Calculations on Be on Ga's site next to Fe on Ga's site in wurtzite GaN [P63mc] (charge 0, spin 3, about C1 symmetry, nucleus: Ga with 4 N at 1.93 to 1.95 Å, 3.16 Å from the atom with the most spin) with r2SCAN on HSE06 geometries (remark: a state with opposed spins is lower; not HSE06's ground state) yield an e²qQ/h for ⁶⁹Ga of 12.5 MHz and a Voronoi atomic spin population ρ of 0.004 electrons. Calculations on a zinc–titanium defect pair (Zn_Ga–Ti_Ga) in monoclinic Ga2O3 (charge +1, spin 1/2, on the Ga site with 4 O at a mean 1.84 Å and the Ga site with 6 O at a mean 2.00 Å, about C1 symmetry, nucleus: Ga with 4 O at 1.82 to 1.87 Å, 3.24 Å from the atom with the most spin) with PBEsol on HSE06 geometries (remark: the sign means little, as η is near 1) yield an e²qQ/h for ⁶⁹Ga of 17.9 MHz.